DFT results

DFT-HSE06 gives N on O's site in amorphous InGaZnO4 (at an O site originally bonded to Ga at 1.83 Å, Zn at 1.93 Å, Zn at 1.96 Å) (remark: a learned potential made the glass; not checked against measurements, and a related check on crystals missed; a single hole may be bound too weakly; one site in one model) a transition level below conduction band (0/-1) of 0.66 eV and a transition level above valence band (0/-1) of 1.92 eV.

PBEsol on r2SCAN geometries predicts that an extra Ga atom in hydrogenated amorphous silicon carbonitride (SiCN:H) with 21% H (Fermi level at mid-gap) (remark: not checked against measurements; the glass is a bond-switching model; no lower charge was tried; the guest binds to a flaw of the glass in some cells) has a most stable charge state of 0.00 e.